GaPt<sub>5</sub>Mg (P4/mmm) / optB88-vdW / electronic DOS in a window of about ±0.4 eV centered on the Fermi energy: 0.754 states/eV per atom